At the r²SCAN level, Ti4MoSi4 (P41212) shows a modulus of elasticity in shear of 111 GPa and a Young's modulus E of 274 GPa.

According to r²SCAN, ThZr2Ge2N (Pmmn) has a modulus of elasticity in shear of 85 GPa and a Young's modulus E of 213 GPa.

At the r²SCAN level, NbMoAs2S4 (P21/m) shows a modulus of elasticity in shear of 24 GPa and a Young's modulus E of 60 GPa.

At the r²SCAN level, pyrochlore Dy2Mn2O7 shows a modulus of elasticity in shear of 123 GPa and a Young's modulus E of 310 GPa.

According to r2SCAN+U, GeV2MoO10 (P21) has a modulus of elasticity in shear of 44 GPa and a Young's modulus E of 105 GPa.

At the r²SCAN level, YAu3 (Cmcm) shows a modulus of elasticity in shear of 23 GPa and a Young's modulus E of 64 GPa.

At the r²SCAN level, AgCuVO4 (Pnma) shows a modulus of elasticity in shear of 33 GPa and a Young's modulus E of 89 GPa.

According to r²SCAN, Zr3C2As2 (P-3m1) has a modulus of elasticity in shear of 86.8 GPa and a Young's modulus E of 220 GPa.

At the PBEsol level, Ba6Sr4La2Cu3O6N6 (Fmmm) shows a modulus of elasticity in shear of 36 GPa and a Young's modulus E of 93 GPa.

At the r²SCAN level, the iron nickel silicide FeNiSi4 (I41/amd) shows a modulus of elasticity in shear of 73 GPa and a Young's modulus E of 194 GPa.

According to r²SCAN, wurtzite AlAs (P63mc) has a modulus of elasticity in shear of 44 GPa and a Young's modulus E of 110 GPa. Measurements on AlAs (F-43m) find a shear modulus of 44 GPa and a Young's modulus of 116 GPa.

At the r²SCAN level, Sc17TaMo2TcO36 (P1) shows a modulus of elasticity in shear of 84 GPa and a Young's modulus E of 219 GPa.